DFT results

At the rev-vdW-DF2//r2SCAN+rVV10 level, clean Si0.5Ge0.5(100)-p(2×2) with buckled dimers and adsorbed Si2Cl6 (coverage 0.82 per nm², reacted: split into Si2Cl5 (on Ge) and Cl (on Si), 1 Si-Cl bond opened) (remark: the same calculation in r2SCAN+rVV10 missed its lab check; one random arrangement of the alloy; other products may be lower) shows a reactive adsorption energy from the gas (negative if exothermic) of -2.18 eV.
At the r2SCAN+rVV10 level, B2H6/m-HfO2(001) (clean surface) (coverage 0.95 per nm², reacted: split into BH2 (on Hf and O) and BH4 (on Hf), 2 B-H bonds opened) (remark: not checked against measurements; the surface is metastable, as it has a lower form; other products may be lower) shows a reactive adsorption energy from the gas (negative if exothermic) of -2.52 eV.
According to r2SCAN+rVV10, MeOH adsorbed on bare diamond(100), with symmetric dimers (2×1) (coverage 0.99 per nm², reacted: split into CH3O (on C) and H (on C), 1 O-H bond opened) (remark: this method missed its lab check; other products may be lower) has a reactive adsorption energy from the gas (negative if exothermic) of -3.51 eV.
According to RPBE-D3//r2SCAN+rVV10, acetic acid adsorbed on GaN(0001), with H on three in four of the top Ga atoms (coverage 0.95 per nm², reacted: C2H5O2 (with H from the surface, on Ga)) (remark: not checked against measurements; the slab has an unscreened polarization field; other products may be lower) has a reactive adsorption energy from the gas (negative if exothermic) of -1.45 eV.
According to r2SCAN+rVV10, Ta(110) with adsorbed WCl5 and no other surface species or termination layer (coverage 0.81 per nm², reacted: split into WCl (on Ta) and 4 × Cl (on Ta), 4 W-Cl bonds opened) (remark: this method missed its lab check; other products may be lower) has a reactive adsorption energy from the gas (negative if exothermic) of -10.18 eV.
According to RPBE-D3//r2SCAN+rVV10, SiHMe3 adsorbed on hydroxylated wurtzite ZnO(0001), with 5.6 bridging OH per nm² (coverage 0.92 per nm², reacted: split into SiC3H9 (on O) and H (on Zn), 1 Si-H bond opened) (remark: not checked against measurements; the slab has an unscreened polarization field; other products may be lower) has a reactive adsorption energy from the gas (negative if exothermic) of -1.68 eV.
At the rev-vdW-DF2//r2SCAN+rVV10 level, acetic acid adsorbed on bare Ge(111), with adatoms and rest atoms (2×2) (coverage 0.60 per nm², reacted: 1 of its O on 1 Ge, 1 of its C on 1 Ge, inserted into a surface bond, and in the surface 1 Ge-Ge bond opened) (remark: the same calculation in r2SCAN+rVV10 missed its lab check; other products may be lower) shows a reactive adsorption energy from the gas (negative if exothermic) of -0.31 eV.
According to rev-vdW-DF2, Ni(111) with adsorbed ClF3 and no other surface species or termination layer (coverage 1.20 per nm², reacted: split into Cl (on Ni) and 3 × F (on Ni), 3 Cl-F bonds opened) (remark: the same calculation in r2SCAN+rVV10 missed its lab check) has a reactive adsorption energy from the gas (negative if exothermic) of -8.47 eV.